Simulation summary

| compound | symmetry | functional | formation energy per atom [eV per atom] | expt. |
|---|---|---|---|---|
| Nd5NSe4 | P2_1/m | r2SCAN | -1.98 | - |
| GdCu18In9Ga8O36 | P-3m1 | r2SCAN | -1.42 | - |
| Al4Si3O12 | I222 | r2SCANh | -3.13 | - |
| zinc-blende LiF | F-43m | r2SCAN | -3.13 | LiF (Fm-3m): formation enthalpy = -3.192 eV/atom (298 K) |